Computed values

| crystal | case | functional | remark | formation energy (against H2O(g) and H2(g)) [eV] |
|---|---|---|---|---|
| O* on Ru(0001) with 7.5 pre-adsorbed O* per nm² | 1.59 nm² cell | r²SCAN+rVV10//rev-vdW-DF2 | the same calculation in rev-vdW-DF2 missed its lab check on clean surfaces | 0.13 |